{"compound": "B-Ta2O5", "space_group": "C2/c", "system": "interstitial As, in the growth that favours it most", "method": "r²SCAN with HSE06 band edges", "remark": "further charges may be stable", "formation energy with the Fermi level at midgap [eV]": 0.62}
{"compound": "CdSnP₂ chalcopyrite", "system": "Al_{Sn} defect, at the allowed chemical potentials that minimize its formation energy", "method": "r²SCAN+rVV10 with HSE06 band edges", "formation energy with the Fermi level at midgap [eV]": 0.32}
{"compound": "Ag2InGaTe4", "space_group": "I-4", "system": "In vacancy, in the growth that favours it most", "method": "r²SCAN+rVV10 with HSE06 band edges", "remark": "further charges may be stable", "formation energy with the Fermi level at midgap [eV]": 1.56}
{"compound": "monoclinic C₁₂H₁₀MgO₅S", "space_group": "C2/c, monoclinic", "system": "V_{H} defect, Wyckoff position 8f (0.19, 0.31, 0.2), chemical potentials set by the host's decomposition products", "method": "r²SCAN+rVV10 with HSE06 band edges", "formation energy with the Fermi level at midgap [eV]": 2.32}
{"compound": "Tl3SbS3", "space_group": "R3m", "system": "Sb vacancy, in the growth that favours it most", "method": "r²SCAN+rVV10 with HSE06 band edges", "remark": "further charges may be stable", "formation energy with the Fermi level at midgap [eV]": 1.10}
{"compound": "trigonal RhSF", "space_group": "P3m1, trigonal", "system": "F_{S} defect, at the allowed chemical potentials that minimize its formation energy", "method": "r²SCAN+rVV10 with HSE06 band edges", "formation energy with the Fermi level at midgap [eV]": 1.59}
{"compound": "tetragonal AlTaO₄", "space_group": "I4₁md, tetragonal", "system": "Oᵢ defect, at the allowed chemical potentials that minimize its formation energy", "method": "r²SCAN with HSE06 band edges", "remark": "further charges may be stable", "formation energy with the Fermi level at midgap [eV]": 3.49}
{"compound": "orthorhombic TaI₂Cl₂", "space_group": "Immm, orthorhombic", "system": "S_{Cl} defect, chemical potential limit: equilibrium with host decomposition phases", "method": "r²SCAN+rVV10 with HSE06 band edges", "formation energy with the Fermi level at midgap [eV]": 1.64}
{"compound": "orthorhombic BaP₄Te₂", "space_group": "Pnma, orthorhombic", "system": "Ge_{P} defect, growth environment most conducive to this defect, lattice site 4c (0.38, 0.25, 0.12)", "method": "r²SCAN+rVV10 with HSE06 band edges", "formation energy with the Fermi level at midgap [eV]": 0.45}
{"compound": "Ga4SbAs3", "space_group": "P-43m", "system": "As vacancy, in the growth that favours it most", "method": "r²SCAN+rVV10 with HSE06 band edges", "formation energy with the Fermi level at midgap [eV]": 1.93}
{"compound": "KLaTe2", "space_group": "R-3m", "system": "Ba on K's site, in the growth that favours it most", "method": "r²SCAN+rVV10 with HSE06 band edges", "formation energy with the Fermi level at midgap [eV]": -0.67}
{"compound": "orthorhombic CaMgGe", "space_group": "Pnma, orthorhombic", "system": "Mg_{Ca} defect, at the allowed chemical potentials that minimize its formation energy", "method": "r²SCAN with HSE06 band edges", "formation energy with the Fermi level at midgap [eV]": 0.31}
{"compound": "zinc-blende AlP", "space_group": "F-43m, cubic", "system": "Pᵢ defect, at the allowed chemical potentials that minimize its formation energy", "method": "r²SCAN with HSE06 band edges", "formation energy with the Fermi level at midgap [eV]": 3.39}
{"compound": "orthorhombic Cu₂CdGeSe₂S₂", "space_group": "Fmm2, orthorhombic", "system": "Hᵢ defect, at the allowed chemical potentials that minimize its formation energy", "method": "r²SCAN with HSE06 band edges", "formation energy with the Fermi level at midgap [eV]": 1.47}
{"compound": "orthorhombic Bi₂TeO₆", "space_group": "Cmce, orthorhombic", "system": "V_{O} defect, Wyckoff position 8e at (0.25, 0.25, 0.25), chemical potentials fixed by the host's decomposition products", "method": "r²SCAN with HSE06 band edges", "remark": "By its imaginary polar vibration the perfect crystal would distort at 0 K, and these numbers are for the undistorted form", "formation energy with the Fermi level at midgap [eV]": 0.51}
{"compound": "Cs3Tb2DyS6", "space_group": "C2/m", "system": "Dy vacancy, in the growth that favours it most", "method": "r²SCAN+rVV10 with HSE06 band edges", "remark": "further charges may be stable", "formation energy with the Fermi level at midgap [eV]": 3.14}